## Ru(0001) at full monolayer H* coverage on fcc sites, bis(cyclopentadienyl)ruthenium adsorbed, 1.01 nm² cell
r2SCAN+rVV10 results
change in the surface-normal dipole moment per cell on adsorption, positive if its positive end is on the vacuum side: 0.29 e Å
work function change ΔΦ on adsorption: -0.53 eV
ZPE correction to the adsorption energy: 0.01 eV
adsorption entropy ΔS_ads at 250 °C and 1 bar, harmonic approximation: -153 J/(mol K)

## TiN(111) capped with a complete NH layer in place of the next N layer, tricarbonyl(trimethylenemethane)ruthenium adsorbed, 0.93 nm² cell
r2SCAN+rVV10 results
change in the surface-normal dipole moment per cell on adsorption, positive if its positive end is on the vacuum side: -0.20 e Å
work function change ΔΦ on adsorption: 0.38 eV
ZPE correction to the adsorption energy: 0.01 eV
adsorption entropy ΔS_ads at 250 °C and 1 bar, harmonic approximation: -172 J/(mol K)

## amorphous SiO2 surface with an OH density of 4.1 nm⁻², bis(1-dimethylamino-2-propoxo)nickel adsorbed, 1.45 nm² cell
r2SCAN+rVV10 results
remark: one patch of a glass that a learned potential made; the slab has a lower form
change in the surface-normal dipole moment per cell on adsorption, positive if its positive end is on the vacuum side: 1.05 e Å
ZPE correction to the adsorption energy: 0.01 eV
adsorption entropy ΔS_ads at 250 °C and 1 bar, harmonic approximation: -213 J/(mol K)